Simulation summary

cobalt disilicide (#225), cleavage along a (111) plane doped with As at Si sites, CaF2-type structure, As areal density 2.05 nm⁻² or 1 per 4 in-plane primitive cells, neutral supercell, cut between layers spaced 1.53 Å, Si outermost on both faces by r2SCAN => decohesion stress at 2.2 Å opening without atomic relaxation 1.73 GPa
Y (P63/mmc), cleavage on the (10-11) plane, cut between atomic planes 2.32 Å apart by r2SCAN (remark: a lower, probably false magnetic state was set aside) => decohesion stress at 1.05 Å opening without atomic relaxation 8.77 GPa, decohesion stress at 1.4 Å opening without atomic relaxation 8.16 GPa, decohesion stress at 1.9 Å opening without atomic relaxation 6.57 GPa, decohesion stress at 2.6 Å opening without atomic relaxation 4.25 GPa, decohesion stress at 3.6 Å opening without atomic relaxation 1.76 GPa